Simulation summary

[r2SCAN with half a core hole] amorphous In-Ga-Zn-O (In:Ga:Zn = 2:1:1), O atom (of a hydroxyl; neighbours Zn at 2.02 Å (which has 4 O), Zn at 2.09 Å (5 O), In at 2.17 Å (6 O); H at 0.996 Å; 1.0 Å from the defect) at interstitial H (charge +1; as a hydroxyl; nearest metals Zn at 2.4 Å, In at 2.6 Å, Zn at 2.6 Å, Ga at 2.7 Å and In at 2.8 Å), broadening = 1 eV, energy calibrated to expt. ZnO peak (remark: not checked against measurements; a learned potential made the glass; includes a lasting rearrangement of the glass): peak cross-section of the O K-edge absorption (1st of 3 peaks) = 0.87 Mb, peak cross-section of the O K-edge absorption (2nd of 3 peaks) = 1.47 Mb, peak cross-section of the O K-edge absorption (3rd of 3 peaks) = 1.03 Mb